Relaxed structures from a DFT study of Ni on Ga's site at the Ga core of the 30° Shockley partial in GaP (F-43m)

They can include metastable forms and reference structures, such as a clean host or a free molecule. Learned potentials proposed many of the starting structures, and made any amorphous part.

The defect in the dipole's cell (Ga287NiP288, net moment 3 μB), relaxed in r2SCAN:
576
Lattice="20.6184 -18.908 0.9328 19.5518 18.908 -0.8187 0 0 15.4207" pbc="T T T"
P 12.015 9.045 -0.343
Ga 27.624 9.825 -0.275
P 16.535 5.896 -0.173
Ga 25.446 6.669 -0.193
P 18.74 9.033 -0.156
P 25.412 9.027 -0.199
Ga 14.26 9.824 -0.224
P 14.285 12.19 -0.2
P 21.076 2.742 -0.063
Ga 16.601 3.54 -0.109
Ga 23.295 3.528 -0.087
P 23.226 5.887 -0.142
Ga 18.767 6.674 -0.142
Ga 20.968 9.814 -0.15
P 20.969 12.174 -0.117
Ga 16.528 12.971 -0.127
Ga 23.19 12.957 -0.144
P 23.211 15.318 -0.073
Ga 21.183 0.384 0.049
P 16.59 15.332 -0.046
Ga 18.832 16.133 -0.02
P 12.472 -0.442 0.141
Ga 14.628 0.396 0.054
Ga 25.836 -2.736 0.233
Ga 12.494 -2.809 0.278
P 28.168 -6.671 0.389
P 30.424 -3.45 0.39
Ga 10.316 -6.061 0.451
Ga 30.407 -5.837 0.482
P 10.346 -3.745 0.457
P 8.07 -6.741 0.571
Ga 5.863 -2.792 0.688
Ga 32.69 -2.699 0.821
P 5.906 -0.413 0.823
Ga 3.757 0.423 0.927
P 39.638 -0.406 1.056
Ga 37.434 0.398 1.112
P 32.86 -0.349 1.213
P 4.056 2.772 1.154
Ga 6.327 3.542 1.219
P 6.383 5.905 1.319
Ga 33.124 3.605 1.421
P 30.891 2.909 1.546
P 33.192 5.952 1.472
Ga 8.638 6.662 1.5
P 9.214 -0.603 1.616
P 10.986 2.697 1.626
Ga 28.773 6.707 1.586
P 28.746 9.061 1.626
Ga 10.894 9.859 1.559
Ga 13.214 3.53 1.734
P 13.162 5.892 1.659
P 26.566 5.897 1.723
Ga 15.402 6.678 1.74
P 15.386 9.04 1.717
Ga 24.303 9.809 1.736
P 17.727 2.747 1.843
P 24.422 2.748 1.839
Ga 26.642 3.534 1.755
P 19.886 5.888 1.794
Ga 22.111 6.669 1.785
P 22.081 9.028 1.774
Ga 17.623 9.82 1.769
P 17.636 12.183 1.802
P 24.295 12.168 1.765
Ga 19.867 12.969 1.821
P 28.898 -0.389 1.895
Ga 24.541 0.391 1.939
Ga 19.953 3.53 1.852
P 19.917 15.331 1.9
Ga 22.143 16.129 1.883
P 15.652 -0.4 2.035
P 22.328 -0.402 1.976
Ga 11.305 0.373 1.995
Ga 17.864 0.392 1.994
P 18.003 -16.142 2.114
Ga 20.227 -15.344 2.085
P 20.236 -3.543 2.108
Ga 15.778 -2.759 2.134
Ga 22.46 -2.759 2.111
P 20.293 -12.983 2.162
Ga 15.855 -12.185 2.218
Ga 22.524 -12.197 2.174
P 15.864 -9.828 2.244
P 22.549 -9.835 2.202
Ga 24.784 -9.052 2.246
Ga 18.085 -9.045 2.202
P 18.066 -6.686 2.187
P 24.779 -6.689 2.221
Ga 20.29 -5.902 2.172
P 13.573 -3.563 2.222
P 26.977 -3.534 2.201
Ga 29.209 -2.709 2.244
Ga 30.94 0.67 2.2
Ga 13.611 -5.924 2.262
Ga 27.015 -5.896 2.29
Ga 9.19 -2.891 2.308
P 29.279 -9.865 2.393
Ga 11.416 -9.08 2.367
P 11.404 -6.728 2.398
P 31.533 -6.668 2.443
Ga 6.958 -5.963 2.511
Ga 33.785 -5.91 2.649
P 6.974 -3.61 2.562
Ga 7.213 0.39 2.63
P 33.836 -3.546 2.729
Ga 36.101 -2.776 2.822
P 2.729 -0.408 2.86
Ga 0.53 0.403 2.915
P 36.331 -0.416 3.021
Ga 34.139 0.371 3.107
P 7.498 2.71 3.134
P 34.227 2.759 3.308
Ga 32.093 6.721 3.42
Ga 9.779 3.445 3.478
Ga 29.886 3.696 3.534
P 9.774 5.835 3.46
P 29.856 6.02 3.534
P 12.015 9.043 3.513
Ga 12.013 6.663 3.562
Ga 14.257 9.828 3.633
Ga 27.636 9.825 3.572
P 14.352 2.742 3.704
P 27.727 2.761 3.698
P 16.529 5.889 3.683
P 23.233 5.89 3.71
Ga 18.763 6.671 3.714
Ga 25.452 6.678 3.653
P 18.741 9.033 3.699
P 25.419 9.036 3.653
Ga 20.971 9.817 3.705
P 14.277 12.197 3.658
P 20.98 12.18 3.736
Ga 16.52 12.971 3.732
Ga 23.205 12.968 3.709
Ga 27.801 0.382 3.831
P 21.083 2.745 3.787
Ga 16.591 3.529 3.75
Ga 23.301 3.531 3.761
P 16.573 15.333 3.819
P 23.256 15.334 3.779
Ga 18.812 16.131 3.84
P 19.008 -0.401 3.913
P 25.608 -0.405 3.908
Ga 14.476 0.391 3.933
Ga 21.216 0.388 3.895
P 21.328 -16.138 4.007
Ga 23.567 -15.341 4.021
Ga 19.117 -2.758 4.027
P 12.232 -0.418 4.04
Ga 16.889 -15.346 4.054
P 16.957 -12.983 4.129
P 23.638 -12.98 4.105
Ga 19.179 -12.195 4.097
P 19.197 -9.833 4.126
Ga 21.425 -9.049 4.126
P 21.411 -6.688 4.109
Ga 16.953 -5.906 4.116
Ga 23.642 -5.908 4.133
P 16.903 -3.548 4.057
P 23.589 -3.549 4.062
Ga 12.44 -2.773 4.137
Ga 25.819 -2.755 4.095
Ga 25.881 -12.2 4.169
P 25.914 -9.833 4.187
Ga 14.757 -9.051 4.183
P 14.738 -6.696 4.175
P 28.171 -6.668 4.243
P 30.44 -3.449 4.241
P 12.545 -9.844 4.265
Ga 28.158 -9.046 4.293
Ga 10.261 -5.905 4.314
Ga 30.412 -5.837 4.335
P 10.222 -3.512 4.326
P 8.063 -6.725 4.424
Ga 5.935 -2.791 4.537
P 6.185 -0.423 4.633
Ga 32.726 -2.734 4.662
Ga 3.938 0.396 4.749
Ga 31 0.649 4.73
P 39.574 -0.407 4.929
Ga 37.373 0.4 4.995
P 4.087 2.759 4.999
P 33.046 -0.408 5.051
Ga 6.344 3.531 5.059
P 6.393 5.898 5.162
Ga 33.184 3.616 5.269
P 33.206 5.962 5.33
Ga 8.642 6.662 5.348
P 30.984 2.891 5.424
Ga 10.894 9.861 5.414
P 10.944 2.672 5.506
P 13.151 5.875 5.519
Ga 28.756 6.735 5.488
P 28.742 9.079 5.494
Ga 13.195 3.507 5.599
Ga 26.61 3.544 5.615
P 19.889 5.888 5.647
P 26.557 5.905 5.58
Ga 15.394 6.668 5.595
Ga 22.113 6.668 5.637
P 15.383 9.033 5.57
P 22.08 9.026 5.628
Ga 17.621 9.816 5.623
Ga 24.302 9.804 5.591
P 24.29 12.161 5.625
P 29.066 -0.339 5.731
P 17.733 2.747 5.694
P 24.403 2.747 5.7
Ga 19.957 3.53 5.704
P 17.638 12.178 5.653
Ga 19.87 12.967 5.671
P 19.923 15.33 5.745
Ga 22.15 16.134 5.723
P 15.673 -0.404 5.831
P 22.308 -0.405 5.849
Ga 17.879 0.392 5.814
Ga 24.512 0.388 5.824
Ga 20.215 -15.342 5.942
P 17.986 -16.139 5.971
P 20.288 -12.981 6.018
Ga 22.519 -12.19 6.03
P 18.066 -6.684 6.048
Ga 20.289 -5.903 6.031
P 13.576 -3.566 6.044
P 20.232 -3.544 5.97
Ga 15.781 -2.763 5.973
Ga 22.456 -2.761 5.971
Ga 11.176 0.364 6.045
Ga 15.867 -12.177 6.073
P 15.869 -9.822 6.104
P 22.549 -9.829 6.057
Ga 18.088 -9.042 6.06
Ga 24.786 -9.046 6.103
P 24.785 -6.681 6.076
Ga 13.617 -5.925 6.102
Ga 27.025 -5.885 6.144
P 26.997 -3.518 6.053
Ga 29.235 -2.678 6.089
P 29.28 -9.865 6.245
Ga 11.419 -9.079 6.192
P 11.408 -6.73 6.19
P 31.53 -6.666 6.301
Ga 6.953 -5.976 6.377
Ga 9.158 -2.889 6.376
Ga 33.78 -5.907 6.515
P 6.951 -3.628 6.455
P 33.823 -3.542 6.609
P 2.761 -0.401 6.649
Ga 36.085 -2.765 6.689
Ga 0.556 0.404 6.721
Ga 7.082 0.408 6.685
P 36.258 -0.4 6.917
Ga 34.047 0.429 7.034
P 7.46 2.737 7.011
P 9.156 -0.597 7.062
P 34.231 2.791 7.186
Ga 9.755 3.465 7.347
P 9.765 5.847 7.317
Ga 32.089 6.73 7.277
Ga 29.895 3.602 7.386
P 29.873 5.957 7.388
Ga 12.009 6.667 7.418
P 12.015 9.045 7.367
Ga 27.623 9.826 7.436
P 27.714 2.778 7.548
P 16.535 5.896 7.537
Ga 25.443 6.671 7.516
P 25.412 9.028 7.511
Ga 14.26 9.824 7.487
P 14.285 12.191 7.51
Ga 27.893 0.429 7.632
P 14.376 2.742 7.557
P 21.073 2.742 7.647
Ga 16.603 3.54 7.602
Ga 23.29 3.529 7.623
P 23.225 5.887 7.568
Ga 18.768 6.674 7.569
P 18.741 9.033 7.555
Ga 20.969 9.813 7.561
P 20.969 12.174 7.593
Ga 16.528 12.971 7.583
Ga 23.191 12.957 7.566
P 23.211 15.317 7.637
P 25.678 -0.392 7.74
P 16.589 15.332 7.664
Ga 18.831 16.133 7.69
P 18.968 -0.399 7.776
Ga 14.629 0.397 7.764
Ga 21.183 0.384 7.759
P 21.334 -16.138 7.852
Ga 16.9 -15.342 7.923
Ga 23.575 -15.344 7.863
P 16.886 -3.542 7.915
P 23.6 -3.542 7.915
Ga 19.103 -2.757 7.884
Ga 25.831 -2.746 7.944
P 12.473 -0.442 7.852
P 16.959 -12.979 7.988
P 23.641 -12.983 7.951
Ga 19.182 -12.193 7.956
Ga 25.886 -12.21 8.017
P 19.201 -9.831 7.983
P 25.915 -9.84 8.04
Ga 14.748 -9.047 8.04
Ga 21.429 -9.046 7.983
P 14.724 -6.689 8.033
P 21.417 -6.686 7.964
Ga 16.942 -5.902 7.973
Ga 23.649 -5.902 7.988
Ga 12.494 -2.809 7.988
P 12.527 -9.822 8.122
Ga 28.158 -9.05 8.147
P 28.168 -6.671 8.1
P 30.424 -3.449 8.101
Ga 10.316 -6.06 8.161
Ga 30.407 -5.837 8.192
P 10.347 -3.745 8.167
P 8.07 -6.74 8.281
Ga 5.864 -2.793 8.398
Ga 32.691 -2.703 8.533
P 5.906 -0.414 8.533
Ga 3.757 0.423 8.637
P 39.636 -0.406 8.766
Ga 37.431 0.398 8.822
P 32.865 -0.354 8.931
P 4.056 2.772 8.864
Ga 6.326 3.542 8.929
P 6.383 5.905 9.029
Ga 33.168 3.612 9.149
P 33.2 5.959 9.187
Ga 8.638 6.662 9.211
P 9.214 -0.603 9.326
P 10.986 2.697 9.336
P 30.953 2.911 9.331
Ga 28.761 6.727 9.329
P 28.744 9.074 9.344
Ga 10.894 9.859 9.27
Ga 13.215 3.53 9.444
P 13.162 5.892 9.37
P 26.561 5.902 9.437
Ga 15.402 6.678 9.45
P 15.386 9.04 9.427
Ga 24.303 9.809 9.449
Ga 26.617 3.541 9.494
P 19.887 5.888 9.505
Ga 22.113 6.669 9.498
P 22.081 9.028 9.485
Ga 17.623 9.82 9.48
P 17.636 12.182 9.512
P 24.295 12.167 9.476
Ga 19.868 12.968 9.531
P 28.899 -0.387 9.62
P 17.729 2.747 9.554
P 24.409 2.747 9.555
Ga 19.956 3.53 9.566
P 19.917 15.33 9.61
Ga 22.144 16.129 9.593
P 15.653 -0.399 9.745
P 22.327 -0.403 9.687
Ga 11.305 0.373 9.705
Ga 17.865 0.392 9.704
Ga 24.54 0.389 9.654
P 18.005 -16.142 9.827
Ga 20.229 -15.344 9.797
P 20.235 -3.543 9.819
Ga 15.779 -2.758 9.844
Ga 22.459 -2.76 9.822
P 20.293 -12.983 9.873
Ga 15.863 -12.18 9.93
Ga 22.525 -12.197 9.885
P 22.549 -9.835 9.913
Ga 18.087 -9.043 9.913
P 18.067 -6.684 9.898
P 24.779 -6.689 9.931
Ga 20.291 -5.902 9.883
P 13.573 -3.561 9.933
P 26.977 -3.534 9.912
Ga 30.949 0.653 9.938
P 15.867 -9.824 9.955
Ga 24.785 -9.052 9.957
Ga 13.612 -5.921 9.974
Ga 27.015 -5.897 10.001
Ga 9.19 -2.892 10.019
Ga 29.211 -2.712 9.958
P 29.278 -9.865 10.103
Ga 11.419 -9.076 10.083
P 11.405 -6.725 10.11
P 31.532 -6.668 10.154
Ga 6.959 -5.965 10.224
P 6.975 -3.612 10.273
Ga 7.213 0.39 10.34
Ga 33.785 -5.911 10.361
P 33.837 -3.548 10.442
Ga 36.102 -2.777 10.534
P 2.73 -0.409 10.57
Ga 0.531 0.403 10.624
P 36.332 -0.417 10.733
Ga 34.141 0.371 10.829
P 7.498 2.709 10.844
P 34.243 2.756 11.034
Ga 32.094 6.72 11.138
Ga 9.778 3.445 11.188
P 9.774 5.835 11.17
P 12.015 9.043 11.224
Ga 29.884 3.695 11.285
P 29.857 6.018 11.26
Ga 12.013 6.663 11.272
Ga 14.258 9.828 11.343
Ga 27.636 9.824 11.294
P 14.352 2.742 11.414
P 27.725 2.762 11.417
P 16.529 5.889 11.393
P 23.234 5.89 11.423
Ga 18.763 6.671 11.425
Ga 25.453 6.678 11.374
P 18.741 9.032 11.409
P 25.419 9.037 11.366
Ga 20.971 9.817 11.416
P 14.277 12.196 11.369
P 20.98 12.18 11.447
Ga 16.52 12.971 11.442
Ga 23.205 12.968 11.42
P 21.087 2.745 11.503
Ga 16.591 3.529 11.461
Ga 23.306 3.531 11.484
P 16.574 15.332 11.53
P 23.256 15.333 11.489
P 19.008 -0.401 11.624
P 25.607 -0.405 11.621
Ga 14.476 0.391 11.643
Ga 21.216 0.388 11.606
Ga 27.799 0.384 11.554
Ga 18.813 16.13 11.551
P 21.329 -16.138 11.719
Ga 23.568 -15.341 11.731
Ga 19.117 -2.758 11.738
Ga 16.899 -15.347 11.774
P 16.958 -12.983 11.842
P 23.638 -12.98 11.815
Ga 19.18 -12.195 11.809
P 19.197 -9.833 11.838
Ga 21.425 -9.049 11.837
P 21.411 -6.688 11.819
Ga 16.953 -5.906 11.827
Ga 23.642 -5.908 11.844
P 16.903 -3.548 11.768
P 23.589 -3.549 11.773
Ga 12.44 -2.773 11.848
Ga 25.819 -2.755 11.806
P 12.232 -0.418 11.75
Ga 25.881 -12.2 11.88
P 25.914 -9.833 11.898
Ga 14.757 -9.052 11.895
P 14.738 -6.696 11.886
P 12.545 -9.845 11.978
Ga 28.158 -9.046 12.004
P 28.171 -6.668 11.955
Ga 10.261 -5.904 12.026
Ga 30.412 -5.837 12.046
P 10.222 -3.512 12.037
P 30.44 -3.45 11.954
P 8.063 -6.726 12.139
Ga 5.935 -2.791 12.247
P 6.185 -0.423 12.343
Ga 32.727 -2.735 12.375
Ga 3.938 0.396 12.459
Ga 31.001 0.661 12.483
P 39.576 -0.408 12.639
Ga 37.376 0.4 12.707
P 4.087 2.759 12.71
P 33.046 -0.411 12.77
Ga 6.345 3.531 12.769
P 6.393 5.898 12.873
Ga 33.147 3.6 12.979
P 33.199 5.949 13.045
Ga 8.643 6.662 13.059
Ga 10.894 9.861 13.124
P 10.943 2.672 13.216
P 30.94 2.886 13.202
P 13.15 5.875 13.229
Ga 28.77 6.713 13.232
P 28.745 9.066 13.212
Ga 13.194 3.506 13.309
P 26.562 5.903 13.295
Ga 15.394 6.668 13.305
Ga 22.113 6.668 13.35
P 15.383 9.033 13.28
P 22.079 9.026 13.339
Ga 17.621 9.815 13.333
Ga 24.301 9.805 13.304
P 24.289 12.162 13.337
P 29.064 -0.34 13.447
P 17.732 2.747 13.405
P 24.424 2.749 13.42
Ga 19.957 3.53 13.417
Ga 26.646 3.543 13.36
P 19.888 5.888 13.358
P 17.638 12.178 13.364
Ga 19.87 12.967 13.381
Ga 22.15 16.134 13.433
P 15.673 -0.405 13.542
Ga 17.878 0.391 13.525
Ga 24.512 0.392 13.538
P 19.923 15.33 13.455
P 22.308 -0.404 13.56
P 17.993 -16.14 13.687
Ga 20.219 -15.342 13.656
P 20.289 -12.981 13.73
Ga 22.52 -12.19 13.741
Ga 20.289 -5.903 13.742
P 20.233 -3.544 13.681
Ga 15.78 -2.764 13.683
Ga 22.456 -2.76 13.682
Ga 15.859 -12.184 13.785
P 15.866 -9.827 13.814
P 22.549 -9.828 13.768
Ga 18.085 -9.045 13.771
Ga 24.786 -9.046 13.814
P 18.065 -6.686 13.758
P 24.785 -6.681 13.786
Ga 13.616 -5.927 13.814
P 13.576 -3.568 13.755
P 26.996 -3.518 13.764
Ga 29.233 -2.677 13.801
Ga 11.176 0.364 13.755
Ga 11.417 -9.083 13.907
P 11.407 -6.733 13.901
Ga 27.024 -5.885 13.855
P 29.28 -9.865 13.956
P 31.53 -6.667 14.012
Ga 6.952 -5.975 14.089
Ga 9.158 -2.889 14.087
Ga 33.78 -5.908 14.226
P 6.95 -3.626 14.166
P 33.824 -3.543 14.32
Ga 36.086 -2.765 14.4
P 2.762 -0.401 14.36
Ga 0.557 0.404 14.432
Ga 7.082 0.408 14.395
P 36.262 -0.401 14.628
Ga 34.053 0.43 14.745
P 7.46 2.737 14.722
P 9.156 -0.596 14.773
P 34.222 2.79 14.893
P 9.765 5.847 15.028
Ga 32.056 6.703 14.988
Ga 9.755 3.465 15.058
Ni 29.922 3.593 15.092
P 29.872 5.838 15.101
Ga 12.01 6.667 15.128
Ga 27.9 0.464 15.341
P 14.375 2.742 15.267
P 27.829 2.817 15.265
P 25.684 -0.379 15.448
P 18.967 -0.4 15.486
P 21.337 -16.139 15.564
Ga 16.891 -15.343 15.632
Ga 23.576 -15.343 15.575
P 16.884 -3.545 15.625
P 23.604 -3.537 15.625
Ga 19.102 -2.758 15.594
P 16.957 -12.981 15.699
P 23.642 -12.983 15.662
Ga 19.179 -12.194 15.666
Ga 25.887 -12.21 15.728
P 19.201 -9.832 15.693
Ga 14.74 -9.058 15.75
Ga 21.428 -9.046 15.693
P 14.72 -6.696 15.743
P 21.418 -6.684 15.674
Ga 16.94 -5.906 15.684
Ga 23.65 -5.899 15.698
P 12.519 -9.839 15.832
P 25.916 -9.84 15.751
Ga 28.158 -9.05 15.858
